First-principles data

Calculations on the reaction of the SiO2 model cluster Si(OH)2F-OSi(OH)3 with OH⁻ and N(CH3)4⁺ in water that breaks the Si–O bond (microsolvated by 3 additional H2O, c(preassociated etchant) = 1 mol/L, associative path) with LC-ωPBE-D3(BJ)/SMD//B3LYP-D4 (remark: this method missed its lab check) yield an activation free energy at 25 °C (largest rise from the reactants or any earlier minimum) of 47.6 kJ/mol and a decadic logarithm of the Eyring–Polanyi rate per bond in s⁻¹ at 25 °C with the pre-formed etchant complex at 1 mol dm⁻³ of 4.5.
With r2SCAN-D4/SMD//B3LYP-D4, we obtain for Al–O bond cleavage in Al(OH)F(H2O)-OAl(OH)2(H2O) (a cluster model of Al2O3) by F⁻ in aqueous solution (extra explicit waters: 3, etchant: 1 M, path: new group binds to the metal first) (remark: this method missed its lab check; the metal has fewer neighbors than in many solids, so may react far more easily than its film; the metal may hold too few waters; ωB97M-V's barriers on metals are below measured ones; forms with a further bridge, which can be much lower, were left out) an activation free energy at 25 °C (largest rise from the reactants or any earlier minimum) of 26.7 kJ/mol and a log10 of the per-bond transition state theory rate in s⁻¹ at 25 °C in 1 M etchant of 8.1.
With ωB97M-V/SMD//B3LYP-D4, we obtain for aqueous-phase Si–H scission by OH⁻ in the SiH(SiH3)2-H cluster model of Si (4 additional explicit waters, etchant concentration 1 mol/L, associative mechanism, alternative to the lowest-energy path located) (remark: this method missed its lab check) an activation free energy at 25 °C (largest rise from the reactants or any earlier minimum) of 73.4 kJ/mol.
With ωB97M-V/SMD//B3LYP-D4, we obtain for the aqueous cleavage of the Si-C bond of Si(OH)3-CH2OH (a cluster model of a low-k film, as made or after a plasma) by HF (plus 3 explicit H2O, etchant conc. 1 M, proceeding associatively) (remark: this method missed its lab check) an activation free energy at 25 °C (largest rise from the reactants or any earlier minimum) of 152.7 kJ/mol, a log10 of the per-bond transition state theory rate in s⁻¹ at 25 °C in 1 M etchant of -14.0 and a log10 of the dilute-limit bimolecular TST rate constant per bond in M⁻¹ s⁻¹ at 25 °C of -14.0.